Simulation summary

r2SCAN + T-matrix and Boltzmann transport predicts that N in an interstitial position in ZB InP (neutral, 1 unpaired electron, 1e20 defects/cm³) (remark: this method missed its lab check; leaves out scattering by the defect's spin or reorientation; rough, as an atom is too loosely held to be harmonic) has an average phonon-defect scattering rate at 0.5 THz due to force-constant changes only of 0.084 ns⁻¹, an average phonon-defect scattering rate at 1 THz due to force-constant changes only of 2.6 ns⁻¹, an average phonon-defect scattering rate at 1.5 THz due to force-constant changes only of 82 ns⁻¹, an average phonon-defect scattering rate at 2 THz due to force-constant changes only of 50 ns⁻¹ and an average phonon-defect scattering rate at 3 THz due to force-constant changes only of 52 ns⁻¹.
r2SCAN + T-matrix and Boltzmann transport predicts that a Cu-for-Ga substitution in corundum-type Ga2O3 (neutral, 2 unpaired electrons, 1e20 defects/cm³) (remark: this method missed its lab check; leaves out scattering by the defect's spin or reorientation) has an average phonon-defect scattering rate at 1.5 THz due to force-constant changes only of 0.093 ns⁻¹, an average phonon-defect scattering rate at 2 THz due to force-constant changes only of 0.33 ns⁻¹, an average phonon-defect scattering rate at 3 THz due to force-constant changes only of 2.2 ns⁻¹, an average phonon-defect scattering rate at 4 THz due to force-constant changes only of 11 ns⁻¹, an average phonon-defect scattering rate at 6 THz due to force-constant changes only of 11 ns⁻¹ and an average phonon-defect scattering rate at 8 THz due to force-constant changes only of 11 ns⁻¹.